DFT results

1. GaAs in F-43m, 90° Shockley partial, Burgers vector 1/6⟨112⟩, line along ⟨110⟩, glide plane (111), core structure: glide set, with the single-period reconstruction, dipole array with cores 20 Å apart: DFT-r2SCAN (remark: not checked against measurements; the cell has little or no gap, so it may not be converged) core energy (core radius b, mean of the As and Ga cores) 0.228 eV/Å, line energy (core, elastic and stacking fault parts, mean of the As and Ga cores) 0.599 eV/Å